melt-quenched amorphous Si0.873N0.127:H (37 at.% H, 2.264 g/cm3)
functional: r2SCAN+rVV10
remark: a learned potential made the glass
Born effective charge averaged over H atoms: -0.57 e
Born effective charge averaged over N atoms: -3.04 e
Born effective charge averaged over Si atoms: 0.83 e

glassy Ta22.5Al5.7Ba3.5O68.3
functional: r2SCAN+rVV10
remark: a learned potential made the glass
Born effective charge averaged over Al atoms: 3.17 e
Born effective charge averaged over Ba atoms: 2.90 e
Born effective charge averaged over O atoms: -2.32 e
Born effective charge averaged over Ta atoms: 5.78 e

melt-quenched amorphous SiCaON (31.7 at.% Si, 10 at.% Ca, 28 at.% O and 30.3 at.% N)
functional: r2SCAN+rVV10
remark: a learned potential made the glass
Born effective charge averaged over Ca atoms: 2.42 e
Born effective charge averaged over N atoms: -2.27 e
Born effective charge averaged over O atoms: -1.96 e
Born effective charge averaged over Si atoms: 3.13 e

melt-quenched amorphous hafnium tantalum oxide (Hf0.69Ta0.31O2.155)
functional: r2SCAN+rVV10
remark: a learned potential made the glass
Born effective charge averaged over Hf atoms: 5.15 e
Born effective charge averaged over O atoms: -2.51 e
Born effective charge averaged over Ta atoms: 6.01 e

amorphous Hf50La39Si11 oxynitride with 26% N
functional: r2SCAN+rVV10
remark: a learned potential made the glass
Born effective charge averaged over Hf atoms: 4.58 e
Born effective charge averaged over La atoms: 4.18 e
Born effective charge averaged over N atoms: -3.04 e
Born effective charge averaged over O atoms: -2.57 e
Born effective charge averaged over Si atoms: 3.23 e

melt-quenched amorphous IGO (In:Ga = 75:25)
functional: r2SCAN+rVV10
remark: a learned potential made the glass
Born effective charge averaged over Ga atoms: 2.95 e
Born effective charge averaged over In atoms: 3.26 e
Born effective charge averaged over O atoms: -2.12 e

melt-quenched amorphous HfZrAlON (19.7 at.% Hf, 11.3 at.% Zr, 4.2 at.% Al, 57.6 at.% O and 7.1 at.% N)
functional: r2SCAN+rVV10
remark: a learned potential made the glass
Born effective charge averaged over Al atoms: 3.02 e
Born effective charge averaged over Hf atoms: 4.95 e
Born effective charge averaged over N atoms: -3.07 e
Born effective charge averaged over O atoms: -2.51 e
Born effective charge averaged over Zr atoms: 5.02 e

amorphous Hf90La10 oxide
functional: r2SCAN+rVV10
remark: a learned potential made the glass
Born effective charge averaged over Hf atoms: 4.96 e
Born effective charge averaged over La atoms: 4.29 e
Born effective charge averaged over O atoms: -2.50 e

melt-quenched amorphous SiMgBON (25.6 at.% Si, 11.7 at.% Mg, 6.1 at.% B, 26.1 at.% O and 30.6 at.% N)
functional: r2SCAN+rVV10
remark: a learned potential made the glass
Born effective charge averaged over B atoms: 2.00 e
Born effective charge averaged over Mg atoms: 2.08 e
Born effective charge averaged over N atoms: -2.21 e
Born effective charge averaged over O atoms: -1.89 e
Born effective charge averaged over Si atoms: 3.14 e

melt-quenched amorphous GeO2
functional: r2SCAN+rVV10
remark: a learned potential made the glass
Born effective charge averaged over Ge atoms: 3.28 e
Born effective charge averaged over O atoms: -1.64 e

amorphous Si76H24 at 2.129 g/cm³
functional: r2SCAN+rVV10
remark: a learned potential made the glass
Born effective charge averaged over H atoms: -0.66 e
Born effective charge averaged over Si atoms: 0.21 e

melt-quenched amorphous tantalum lanthanum oxide (Ta0.84La0.16O2.34)
functional: r2SCAN+rVV10
remark: a learned potential made the glass
Born effective charge averaged over La atoms: 4.52 e
Born effective charge averaged over O atoms: -2.46 e
Born effective charge averaged over Ta atoms: 5.99 e

melt-quenched amorphous zinc indium aluminum oxide (Zn0.49In0.39Al0.12O1.255)
functional: r2SCAN+rVV10
remark: a learned potential made the glass
Born effective charge averaged over Al atoms: 2.71 e
Born effective charge averaged over In atoms: 3.17 e
Born effective charge averaged over O atoms: -2.06 e
Born effective charge averaged over Zn atoms: 2.09 e

melt-quenched amorphous AlSiON (24.5 at.% Al, 17.7 at.% Si, 28.9 at.% O and 28.9 at.% N)
functional: r2SCAN+rVV10
remark: a learned potential made the glass
Born effective charge averaged over Al atoms: 2.76 e
Born effective charge averaged over N atoms: -2.31 e
Born effective charge averaged over O atoms: -1.98 e
Born effective charge averaged over Si atoms: 3.17 e

melt-quenched amorphous hafnium niobium oxide (Hf0.84Nb0.16O2.08)
functional: r2SCAN+rVV10
remark: a learned potential made the glass
Born effective charge averaged over Hf atoms: 5.13 e
Born effective charge averaged over Nb atoms: 5.90 e
Born effective charge averaged over O atoms: -2.52 e

melt-quenched amorphous SiMgON (28.3 at.% Si, 13.3 at.% Mg, 35 at.% O and 23.3 at.% N)
functional: r2SCAN+rVV10
remark: a learned potential made the glass
Born effective charge averaged over Mg atoms: 2.08 e
Born effective charge averaged over N atoms: -2.19 e
Born effective charge averaged over O atoms: -1.86 e
Born effective charge averaged over Si atoms: 3.13 e

melt-quenched amorphous BSiON (28.7 at.% B, 14.2 at.% Si, 28.6 at.% O and 28.6 at.% N)
functional: r2SCAN+rVV10
remark: a learned potential made the glass
Born effective charge averaged over B atoms: 2.08 e
Born effective charge averaged over N atoms: -2.01 e
Born effective charge averaged over O atoms: -1.74 e
Born effective charge averaged over Si atoms: 3.31 e

melt-quenched amorphous HfON (38.3 at.% Hf, 32.1 at.% O and 29.6 at.% N)
functional: r2SCAN+rVV10
remark: a learned potential made the glass
Born effective charge averaged over Hf atoms: 4.92 e
Born effective charge averaged over N atoms: -3.37 e
Born effective charge averaged over O atoms: -2.76 e

glassy Zr12.2Al9.4Ti7.3Si5.9O65.1
functional: r2SCAN+rVV10
remark: a learned potential made the glass
Born effective charge averaged over Al atoms: 3.01 e
Born effective charge averaged over O atoms: -2.22 e
Born effective charge averaged over Si atoms: 3.61 e
Born effective charge averaged over Ti atoms: 4.52 e
Born effective charge averaged over Zr atoms: 5.02 e

melt-quenched amorphous aluminum lanthanum silicon oxide (Al0.84La0.08Si0.08O1.54)
functional: r2SCAN+rVV10
remark: a learned potential made the glass
Born effective charge averaged over Al atoms: 2.75 e
Born effective charge averaged over La atoms: 3.91 e
Born effective charge averaged over O atoms: -1.87 e
Born effective charge averaged over Si atoms: 3.12 e

amorphous Al61Mg31Si8 oxide
functional: r2SCAN+rVV10
remark: a learned potential made the glass
Born effective charge averaged over Al atoms: 2.68 e
Born effective charge averaged over Mg atoms: 2.02 e
Born effective charge averaged over O atoms: -1.81 e
Born effective charge averaged over Si atoms: 3.05 e

melt-quenched amorphous aluminum magnesium yttrium oxide (Al0.7Mg0.24Y0.06O1.38)
functional: r2SCAN+rVV10
remark: a learned potential made the glass
Born effective charge averaged over Al atoms: 2.68 e
Born effective charge averaged over Mg atoms: 2.01 e
Born effective charge averaged over O atoms: -1.87 e
Born effective charge averaged over Y atoms: 3.51 e

melt-quenched amorphous aluminum strontium titanium oxide (Al0.61Sr0.25Ti0.14O1.445)
functional: r2SCAN+rVV10
remark: a learned potential made the glass
Born effective charge averaged over Al atoms: 2.69 e
Born effective charge averaged over O atoms: -1.95 e
Born effective charge averaged over Sr atoms: 2.47 e
Born effective charge averaged over Ti atoms: 3.98 e

melt-quenched amorphous As-Se-Ge (35 at.% Se and 25 at.% Ge, balance As)
functional: r2SCAN+rVV10
remark: a learned potential made the glass
Born effective charge averaged over As atoms: 0.05 e
Born effective charge averaged over Ge atoms: 1.97 e
Born effective charge averaged over Se atoms: -1.58 e